Computed values

Calculations on a t-ZrO2 (112) slab in vacuum (P42/nmc, 8 cation layers) (Miller indices refer to a 3.6 × 3.6 × 5.2 Å cell, 3 O per 37 Å² cell on each surface replaced by 2 F each) with r²SCAN+rVV10 (remark: not checked against measurements) yield an E_rel of the parent crystal (reference: bulk monoclinic P21/c) of 60.9 meV per cation.

With r²SCAN on r²SCAN+rVV10 geometries, we obtain for a free-standing (011) film of 8 cation layers cut from polar orthorhombic (Pca21) Hf0.5Zr0.5O2 (polar axis c, Hf and Zr in alternate planes, with 1 × (3 O replaced by 2 N) on each face per 37 Å² cell) (remark: not checked against measurements) an E_rel of the parent crystal (reference: bulk monoclinic P21/c) of 54.6 meV per cation and a vacuum level offset ΔE_vac (positive polar face minus negative polar face) of -0.58 eV.

With PBEsol on r²SCAN+rVV10 geometries, we obtain for a slab model of the orthorhombic Pca21 HfO2 (001) surface (free-standing, 2 cation layers) (polar axis [001], no adsorbates, faces labeled by the initial (as-cut) polarization direction) (remark: not checked against measurements) an E_rel of the parent crystal (reference: bulk monoclinic P21/c) of 60.0 meV per cation.